Relaxed structures from a DFT study of these cases:
- a Si dangling bond (backed by three Si) with added O near the interface of Al2O3 on Si(001)
- a Si dangling bond (backed by three Si) near the interface of Al2O3 on Si(001)

They can include metastable forms and reference structures, such as a clean host or a free molecule. Learned potentials proposed many of the starting structures, and made any amorphous part.

A periodic cell (Al54H3O94Si104, net moment 1 μB), relaxed in HSE06:
255
Lattice="10.8885 0 0 0 10.8885 0 0.0498 0.3116 31.9149" pbc="T T T"
O 1.418 4.226 0.094
O 4.018 7.095 0.132
Si 0.212 5.284 0.543
Si 5.093 5.925 0.532
Si 5.999 10.421 0.509
Si 8.361 2.58 0.552
Si 10.688 0.463 0.681
Si 2.542 3.18 0.715
Si 3.022 8.251 0.73
Si 7.733 8.766 0.665
Si 6.861 1.336 1.844
Si 1.368 6.955 1.814
Si 6.791 6.976 1.848
Si 9.544 4.164 1.893
Si 9.493 9.71 1.889
Si 1.418 1.552 1.982
Si 4.1 4.338 1.98
Si 4.301 9.676 2.007
Si 5.514 2.842 3.149
Si 2.839 0.158 3.24
Si 8.193 5.598 3.17
Si 0.031 8.321 3.174
Si 10.886 2.863 3.334
Si 2.705 5.661 3.309
Si 8.205 0.144 3.35
Si 5.537 8.273 3.378
Si 6.852 4.219 4.544
Si 4.157 1.545 4.596
Si 1.382 4.254 4.643
Si 9.556 6.966 4.558
Si 1.419 9.675 4.55
Si 9.562 1.505 4.688
Si 4.102 6.961 4.672
Si 6.881 9.649 4.703
Si 5.493 5.566 5.944
Si 0.077 0.13 5.959
Si 5.494 0.168 5.984
Si 2.775 2.885 5.96
Si 8.194 2.9 5.978
Si 0.023 5.625 5.968
Si 2.751 8.344 5.978
Si 8.25 8.293 6.008
Si 1.421 1.506 7.317
Si 6.856 1.527 7.346
Si 4.139 4.234 7.317
Si 9.566 4.254 7.331
Si 6.853 6.928 7.321
Si 1.403 6.975 7.333
Si 4.12 9.693 7.333
Si 9.617 9.672 7.333
Si 2.766 0.155 8.697
Si 8.251 0.157 8.677
Si 0.046 2.868 8.669
Si 5.487 2.893 8.69
Si 2.789 5.603 8.67
Si 8.216 5.601 8.703
Si 0.067 8.333 8.707
Si 5.497 8.315 8.671
Si 4.136 1.518 10.024
Si 1.42 4.234 10.006
Si 4.151 6.952 10.049
Si 9.579 6.984 10.039
Si 6.887 9.674 10.014
Si 9.589 1.515 10.07
Si 6.86 4.238 10.052
Si 1.409 9.692 10.077
Si 5.549 0.185 11.343
Si 2.762 2.862 11.375
Si 8.195 2.868 11.424
Si 0.059 5.605 11.35
Si 5.55 5.624 11.432
Si 2.783 8.314 11.402
Si 8.23 8.333 11.424
Si 0.049 0.154 11.468
Si 4.215 9.698 12.648
Si 4.185 4.185 12.679
Si 9.559 4.286 12.696
Si 1.398 6.941 12.732
Si 1.427 1.535 12.796
Si 6.853 1.494 12.809
Si 6.927 6.973 12.834
Si 9.535 9.698 12.833
Si 2.908 0.137 14.041
Si 2.833 5.547 13.983
Si 10.858 2.938 14.068
Si 10.899 8.269 14.132
Si 5.556 8.439 14.098
Si 5.484 2.876 14.159
Si 8.306 5.586 14.219
Si 8.169 0.165 14.269
Si 4.198 6.957 15.229
Si 1.46 4.222 15.32
Si 1.481 9.67 15.265
Si 9.53 1.634 15.528
Si 6.871 4.207 15.514
Si 4.134 1.511 15.55
Si 9.627 6.956 15.67
Si 6.787 9.708 15.704
Si 0.537 0.582 16.416
Si 2.17 2.337 16.521
Si 2.703 8.142 16.582
Si 5.726 5.914 16.66
Si 0.547 5.806 16.767
Si 8.004 8.129 17.024
Si 5.615 0.46 17.097
Si 7.978 2.729 17.059
O 1.588 7.039 17.08
O 6.879 6.94 17.244
O 6.997 1.387 17.497
H 4.966 5.35 17.787
O 3.605 8.711 17.761
O 0.424 0.211 17.951
O 2.115 2.426 18.151
O 0.486 5.045 18.203
O 8.552 8.779 18.377
O 8.271 3.371 18.477
O 5.2 0.407 18.709
Al 1.507 0.643 19.27
Al 1.105 3.549 19.265
Al 7.053 0.901 19.429
Al 3.387 8.571 19.494
O 1.89 9.772 19.537
O 8.799 0.631 19.639
O 2.497 4.621 19.657
O 5.391 7.658 19.655
O 0.438 2.009 19.848
O 5.423 4.711 19.848
Al 1.15 5.973 19.794
O 7.883 5.63 19.864
Al 8.687 9.644 19.933
Al 6.217 6.207 20.067
O 10.672 7.151 20.129
O 2.225 7.366 20.087
Al 7.585 3.803 20.165
O 6.559 2.303 20.311
O 6.933 10.177 20.279
Al 4.435 0.304 20.403
O 2.867 1.09 20.429
Al 0.855 8.647 20.47
Al 3.917 4.426 20.608
O 0.246 4.619 20.559
Al 9.844 1.615 20.666
Al 9.088 6.62 20.718
O 4.283 9.504 20.708
O 10.255 9.654 20.77
Al 5.956 8.798 20.906
O 8.13 8.133 21.076
O 9.042 3.134 21.169
O 4.118 3.009 21.638
O 6.149 6.56 21.835
O 5.247 0.741 21.92
Al 2.752 1.906 22.002
O 10.528 0.913 22.125
Al 5.842 2.494 22.088
O 6.914 4.037 22.073
Al 10.425 4.433 22.139
O 3.43 5.471 22.052
O 9.069 5.677 22.241
O 1.349 9.129 22.193
O 1.509 3.126 22.414
Al 10.64 10.014 22.551
O 6.221 9.136 22.701
Al 4.68 6.456 22.766
O 7.361 1.665 22.929
Al 8.17 8.437 22.874
Al 6.672 10.928 22.915
Al 8.318 3.117 22.971
Al 2.171 4.647 23.002
O 0.716 5.613 23.036
Al 7.215 5.566 23.106
O 9.971 8.29 23.183
O 2.132 0.883 23.288
O 3.997 7.951 23.27
O 8.346 10.201 23.282
O 10.061 3.186 23.447
Al 0.424 1.838 23.502
Al 2.429 8.709 23.454
Al 10.893 6.984 23.947
O 5.278 2.727 23.984
O 5.483 5.569 24.029
O 7.649 7.146 23.968
O 7.947 4.343 24.318
Al 4.978 9.17 24.27
O 10.783 10.742 24.295
O 2.97 4.148 24.478
O 5.719 10.813 24.489
O 1.468 7.788 24.616
Al 4.745 4.199 24.721
O 3.185 9.743 24.715
Al 9.15 10.438 24.858
Al 2.089 0.402 25.043
Al 5.049 1.402 25.079
O 1.017 2.04 25.285
O 10.27 6.133 25.363
O 3.411 1.531 25.646
Al 8.871 5.058 25.591
Al 7.393 7.671 25.648
O 5.707 8.296 25.654
O 8.564 9.014 25.731
Al 2.328 3.096 25.843
O 8.544 0.566 26.202
Al 1.991 8.417 26.228
O 4.516 4.329 26.501
O 7.735 6.1 26.453
O 1.444 10.196 26.461
O 5.847 1.97 26.571
O 1.851 4.853 26.666
O 9.862 4.217 26.817
O 3.468 7.421 26.771
Al 0.269 5.736 26.931
Al 3.427 5.688 27.073
Al 7.339 1.342 27.177
O 0.79 7.504 27.213
Al 5.196 8.108 27.429
Al 8.226 9.741 27.375
O 2.778 2.838 27.701
Al 4.74 2.851 27.695
O 7.233 8.283 27.696
Al 0.411 10.849 27.751
Al 9.658 2.967 27.989
O 9.936 9.719 27.977
O 7.95 2.63 28.164
Al 7.612 6.584 28.175
O 7.051 10.874 28.236
O 10.618 1.517 28.325
O 5.651 6.525 28.262
O 4.685 9.408 28.407
Al 10.634 8.129 28.508
O 9.416 6.9 28.572
Al 1.899 4.198 28.734
O 0.486 5.228 28.698
O 4.44 1.342 28.812
O 3.33 5.252 28.843
O 1.794 10.946 28.95
Al 2.712 1.539 28.95
O 5.613 3.76 28.973
Al 5.456 10.737 29.138
O 7.956 5.212 29.291
Al 5.007 5.382 29.419
Al 7.3 3.62 29.531
Al 9.801 5.403 29.627
O 9.878 3.496 29.68
O 1.646 2.724 29.835
O 0.551 8.599 29.907
Al 10.871 2.087 30.15
Al 1.396 9.953 30.388
O 5.711 10.896 30.859
O 0.403 0.461 31.041
O 5.514 5.569 31.039
O 7.529 3.165 31.166
O 10.27 5.99 31.189
H 8.208 8.699 31.201
H 3.376 2.851 31.542
O 2.594 9.62 31.534
O 9.781 2 31.902
